* HfTiSe2Te2 in P3m1: r2SCAN+rVV10 N(E) within ~0.2 eV of E_F 0.271 states/eV per atom
* CaZnAg4 in F-43m: LDA N(E) within ~0.2 eV of E_F 0.525 states/eV per atom
* La2Cu2SbP in P-6m2, at the lattice parameters of La2Pt2SbP: AM05 N(E) within ~0.2 eV of E_F 0.891 states/eV per atom
* In3AlNSb3 in Amm2, +4.5% [010]/[001] shear strain: r2SCAN N(E) within ~0.2 eV of E_F 0.208 states/eV per atom, energy difference ΔE with respect to the unstrained lattice 4.542 meV/atom, shear stress σ_s 1.176 GPa
* BaGa3In in I4mm, on the lattice of BaGa3Al: PBEsol N(E) within ~0.2 eV of E_F 0.293 states/eV per atom
* MgScPt in Cmcm: r2SCAN+SOC N(E) within ~0.2 eV of E_F 0.580 states/eV per atom
* YRu2GeP in I4mm: HSE12s N(E) within ~0.2 eV of E_F 0.279 states/eV per atom
* LaMoN2 in P4/mmm: r2SCAN+SOC N(E) within ~0.2 eV of E_F 0.318 states/eV per atom, average Fermi velocity 6.878 10⁵ m/s
* NiGe2 in Fm-3m, at the lattice parameters of NiSi2: LDA N(E) within ~0.2 eV of E_F 0.309 states/eV per atom, average Fermi velocity 8.225 10⁵ m/s, maximum local spin moment 0.000 Bohr magnetons
* PdNi2Al in P4/mmm, under 7.5 GPa: v2-sregTM N(E) within ~0.2 eV of E_F 0.654 states/eV per atom, average Fermi velocity 3.113 10⁵ m/s, spin polarization near E_F -60.67 %, maximum local spin moment 0.373 Bohr magnetons
* Ga4AlN2As3 in R3m, (0001) plane strained biaxially by +1%: PBEsol N(E) within ~0.2 eV of E_F 0.114 states/eV per atom, energy difference ΔE with respect to the unstrained lattice 1.864 meV/atom, mean biaxial stress (tension positive) 1.640 GPa
* MgPd5 in Cmmm, +2.4% biaxial strain in the (001) plane: PBEsol N(E) within ~0.2 eV of E_F 1.056 states/eV per atom, energy difference ΔE with respect to the unstrained lattice 7.233 meV/atom, mean biaxial stress (tension positive) 2.918 GPa